Simulation summary

Q: What does rev-vdW-DF2 give for MoO2Cl2 adsorbed on Mo(110) already carrying 10.7 H adatoms per square nanometre (periodic surface cell of 1.12 square nanometres) (remark: the layer rearranges into a higher form than its reference, and a lower one may exist; it may split as it lands)?
A: The shortest bond from adsorbate Mo to surface Mo is 2.29 Å, the shortest bond from adsorbate Cl to surface Mo is 2.67 Å, the shortest bond from adsorbate O to surface Mo is 2.09 Å, the longest Mo-Cl bond length within the adsorbate is 2.51 Å and the longest Mo-O bond length within the adsorbate is 2.16 Å.